Simulation summary

r2SCAN+rVV10 predicts that the etch step *Ta + *OH + HF(g) + NH3(g) → *Ta-F + H2O(g) + NH3(g) (HF turning OH into H2O, with NH3 as the proton's relay) on Ta2O5 (amorphous, OH surface density 4.7/nm²) (at a site with one Ta that starts bonded to O at 1.88, O at 1.89, O at 1.90, O at 1.91 and O at 2.05 Å, 1.27 nm² cell) (remark: one patch of a glass that a learned potential made; the saddle covers only a later part of the step; the surface is metastable, as it has a lower form; charges from the smooth valence density) has an AIM atomic charge of the reacting Ta at the TS geometry of 3.02 e, an AIM atomic charge of the reacting O at the TS geometry of -1.28 e, an AIM atomic charge of the reacting F at the TS geometry of -0.69 e and an AIM atomic charge of the reacting N at the TS geometry of -1.29 e.